Simulation summary

Within GGA-PBEsol, the band of the wag of SbH2 bonded to Si (mixed with the motion of the slab's own bonds; one mode per cell) at the reacting site after the step SbH3(g) → SbH2* + H* (at two bonded surface atoms (bare Si and bare Si)) on Si(110) slab with H atoms on the remaining surface sites (cell area 1.3 nm²) (remark: not checked against measurements; the product may have lower forms) is found to have an IR intensity per cell with the field normal to the surface of 3.7 km/mol.

The band of the symmetric C-H stretch of CH3 bonded to N (2 modes per cell) at the reacting site before the step O-H* + O-SiMe2(NMe2)* → (O)2SiMe2* + HNMe2 (earlier: SiMe2(NMe2)2 binds at O-H and loses NMe2 as HNMe2) on amorphous SiO2 with 4.1 OH per nm² (1.5 nm² cell) was studied in rev-vdW-DF2 (remark: not checked against measurements; one small patch, and a learned potential made the glass), where its IR intensity per cell with the field normal to the surface equals 290 km/mol.

Within GGA-PBEsol, the band of the scissor of CH2 bonded to C and N (mixed with the antisymmetric deformation of CH3 bonded to N; 2 modes per cell) at the reacting site after the step N-H* + Hf(NEtMe)4 → N-Hf(NEtMe)3* + HNEtMe on β-Si$_3$N$_4$(0001) covered with NH$_2$ (6.0 nm⁻²) and NH (6.0 nm⁻²) (cell area 1.5 nm²) (remark: not checked against measurements; the product may have lower forms) is found to have an IR intensity per cell with the field normal to the surface of 2.2 km/mol.